DFT results

r2SCAN gives Sc$_{3}$Cu$_{2}$Ga$_{7}$ (R-3m) an Im ε$_{inter}$ at ħω = 3 eV of 22 and an Im ε$_{inter}$ at ħω = 5 eV of 8.8. r2SCAN predicts that Y$_{2}$Cu$_{7}$Ga$_{3}$ (P2/m) has an Im ε$_{inter}$ at ħω = 0.5 eV of 100, an Im ε$_{inter}$ at ħω = 0.75 eV of 58, an Im ε$_{inter}$ at ħω = 1 eV of 24, an Im ε$_{inter}$ at ħω = 1.25 eV of 17, an Im ε$_{inter}$ at ħω = 1.5 eV of 14 and an Im ε$_{inter}$ at ħω = 2 eV of 7.9. r2SCAN predicts that Mg$_{4}$Pd$_{5}$Ag (P4/mmm) has an Im ε$_{inter}$ at ħω = 0.5 eV of 46, an Im ε$_{inter}$ at ħω = 0.75 eV of 27, an Im ε$_{inter}$ at ħω = 1 eV of 16, an Im ε$_{inter}$ at ħω = 1.25 eV of 12, an Im ε$_{inter}$ at ħω = 1.5 eV of 11 and an Im ε$_{inter}$ at ħω = 2 eV of 11. r2SCAN predicts that Sc$_{5}$Co$_{4}$Rh (P4/mmm) has an Im ε$_{inter}$ at ħω = 0.5 eV of 46, an Im ε$_{inter}$ at ħω = 0.75 eV of 36, an Im ε$_{inter}$ at ħω = 1 eV of 38, an Im ε$_{inter}$ at ħω = 1.25 eV of 28, an Im ε$_{inter}$ at ħω = 1.5 eV of 21 and an Im ε$_{inter}$ at ħω = 2 eV of 15. r2SCAN+rVV10 gives PdInTe$_{4}$ (C2/m) an Im ε$_{inter}$ at ħω = 3 eV of 11 and an Im ε$_{inter}$ at ħω = 5 eV of 5.1. r2SCAN gives CuNi5S8 (F-43m) an Im ε$_{inter}$ at ħω = 0.5 eV of 57, an Im ε$_{inter}$ at ħω = 0.75 eV of 25, an Im ε$_{inter}$ at ħω = 1 eV of 25, an Im ε$_{inter}$ at ħω = 1.25 eV of 22, an Im ε$_{inter}$ at ħω = 1.5 eV of 21 and an Im ε$_{inter}$ at ħω = 2 eV of 16. r2SCAN gives TiTaZn4 (F-43m) an Im ε$_{inter}$ at ħω = 0.5 eV of 76, an Im ε$_{inter}$ at ħω = 0.75 eV of 54, an Im ε$_{inter}$ at ħω = 1 eV of 44, an Im ε$_{inter}$ at ħω = 1.25 eV of 34, an Im ε$_{inter}$ at ħω = 1.5 eV of 28 and an Im ε$_{inter}$ at ħω = 2 eV of 19. r2SCAN predicts that Zr$_{2}$Si (P-62m) has an Im ε$_{inter}$ at ħω = 0.5 eV of 45, an Im ε$_{inter}$ at ħω = 0.75 eV of 22, an Im ε$_{inter}$ at ħω = 1 eV of 24, an Im ε$_{inter}$ at ħω = 1.25 eV of 34, an Im ε$_{inter}$ at ħω = 1.5 eV of 37 and an Im ε$_{inter}$ at ħω = 2 eV of 24. r2SCAN predicts that Au$_{6}$InAl (C2/m) has an Im ε$_{inter}$ at ħω = 3 eV of 8.9 and an Im ε$_{inter}$ at ħω = 5 eV of 4.5. r2SCAN predicts that LaRhGa$_{2}$Al$_{4}$ (P4/mmm) has an Im ε$_{inter}$ at ħω = 3 eV of 15 and an Im ε$_{inter}$ at ħω = 5 eV of 8.5. r2SCAN predicts that Ba2RhPt3Ga4 (P-4m2) has an Im ε$_{inter}$ at ħω = 3 eV of 8.5 and an Im ε$_{inter}$ at ħω = 5 eV of 5.6. r2SCAN gives Rb$_{7}$Au$_{5}$H$_{2}$ (Immm) an Im ε$_{inter}$ at ħω = 0.5 eV of 21, an Im ε$_{inter}$ at ħω = 0.75 eV of 9.8, an Im ε$_{inter}$ at ħω = 1 eV of 6.4, an Im ε$_{inter}$ at ħω = 1.25 eV of 2.0, an Im ε$_{inter}$ at ħω = 1.5 eV of 1.2 and an Im ε$_{inter}$ at ħω = 2 eV of 0.74. r2SCAN gives LaSc$_{2}$O$_{2}$N (P-3m1) an Im ε$_{inter}$ at ħω = 3 eV of 1.0 and an Im ε$_{inter}$ at ħω = 5 eV of 2.8. r2SCAN predicts that La$_{2}$Ag$_{2}$In$_{3}$ (Cmcm) has an Im ε$_{inter}$ at ħω = 0.5 eV of 65, an Im ε$_{inter}$ at ħω = 0.75 eV of 34, an Im ε$_{inter}$ at ħω = 1 eV of 20, an Im ε$_{inter}$ at ħω = 1.25 eV of 20, an Im ε$_{inter}$ at ħω = 1.5 eV of 24 and an Im ε$_{inter}$ at ħω = 2 eV of 19. r2SCAN predicts that Y$_{3}$AgIn$_{2}$ (P-3m1) has an Im ε$_{inter}$ at ħω = 3 eV of 13 and an Im ε$_{inter}$ at ħω = 5 eV of 5.2. r2SCAN predicts that Ba$_{4}$SrB$_{3}$N$_{6}$ (Im-3m) has an Im ε$_{inter}$ at ħω = 3 eV of 0.35 and an Im ε$_{inter}$ at ħω = 5 eV of 1.2. r2SCAN predicts that NbIrZn (P-62m) has an Im ε$_{inter}$ at ħω = 3 eV of 19 and an Im ε$_{inter}$ at ħω = 5 eV of 12. r2SCAN predicts that Ho$_{3}$Cu$_{4}$Sn$_{4}$ (C2/m) has an Im ε$_{inter}$ at ħω = 0.5 eV of 29, an Im ε$_{inter}$ at ħω = 0.75 eV of 22, an Im ε$_{inter}$ at ħω = 1 eV of 18, an Im ε$_{inter}$ at ħω = 1.25 eV of 17, an Im ε$_{inter}$ at ħω = 1.5 eV of 24 and an Im ε$_{inter}$ at ħω = 2 eV of 17. r2SCAN gives AuSn$_{5}$ (Cmmm) an Im ε$_{inter}$ at ħω = 3 eV of 8.5 and an Im ε$_{inter}$ at ħω = 5 eV of 2.6. r2SCAN gives Y3CoGa3Sn2 (P-62m) an Im ε$_{inter}$ at ħω = 0.5 eV of 15, an Im ε$_{inter}$ at ħω = 0.75 eV of 18, an Im ε$_{inter}$ at ħω = 1 eV of 21, an Im ε$_{inter}$ at ħω = 1.25 eV of 21, an Im ε$_{inter}$ at ħω = 1.5 eV of 25 and an Im ε$_{inter}$ at ħω = 2 eV of 25. r2SCAN predicts that Tb$_{2}$NiAs$_{2}$ (P6$_{3}$/mmc) has an Im ε$_{inter}$ at ħω = 3 eV of 10 and an Im ε$_{inter}$ at ħω = 5 eV of 9.6. r2SCAN gives MgSc2Nb3N6 (C2/m) an Im ε$_{inter}$ at ħω = 0.5 eV of 32, an Im ε$_{inter}$ at ħω = 0.75 eV of 13, an Im ε$_{inter}$ at ħω = 1 eV of 18, an Im ε$_{inter}$ at ħω = 1.25 eV of 31, an Im ε$_{inter}$ at ħω = 1.5 eV of 29 and an Im ε$_{inter}$ at ħω = 2 eV of 9.4. r2SCAN+rVV10 predicts that BaNiSb$_{2}$ (Cmcm) has an Im ε$_{inter}$ at ħω = 3 eV of 9.5 and an Im ε$_{inter}$ at ħω = 5 eV of 7.5. r2SCAN predicts that Ca$_{2}$Rh$_{4}$GeP$_{3}$ (P-4m2) has an Im ε$_{inter}$ at ħω = 3 eV of 8.2 and an Im ε$_{inter}$ at ħω = 5 eV of 6.6.